DFT results

Formula & System & Method & Remark & Smallest-magnitude principal value of the ⁶⁹Ga hyperfine tensor [MHz] & Middle principal value of A(⁶⁹Ga) by magnitude [MHz] & Principal value of A(⁶⁹Ga) with the greatest magnitude [MHz] \\
\hline
α-GaN & Ca-Ge pair (CaGa–GeGa), charge +1, spin 1/2, about C1 symmetry, nucleus: Ga with 4 N at 1.92 to 1.96 Å, 1.96 Å from the atom with the most spin, the higher in isotropic coupling's size of 2 such & HSE06 & the isotropic part lacks core polarization & -95.4 & -98.4 & -100 \\